cubic ScNaRb₂Cl₆ in No. 225, using the Rb₂NaAlCl₆ cell parameters by HSEsol → calculated band gap 5.52 eV
CrB-type SrSi by LAK → calculated band gap 0.00 eV
tetragonal NbTaAu₂Ag₄S₈ in No. 115 by DFT-HSE06 → calculated band gap 2.24 eV
orthorhombic Zn₄BeSeTe₄ in No. 44, +1.5% equibiaxial strain in (001), other strain components zero by DFT-HSE06 → calculated band gap 2.24 eV